Calculated properties

Crystal; Symmetry; System; Theory; Remark; ⁷⁵As isotropic hfcc [MHz]; Axial component T of the As-75 hyperfine tensor (A∥ = a_iso + 2T) [MHz]
zinc-blende GaAs; F-43m; Te on As's site next to a vacancy of Ga, charge -1, spin 1/2, about Cs symmetry, nucleus: As with 3 Ga at 2.45 Å, with the most spin; r2SCAN on HSE06 geometries; "sensitive to the k-mesh; the isotropic part lacks core polarization; in a test radical the isotropic part was over 25% off the all-electron value"; 315; 138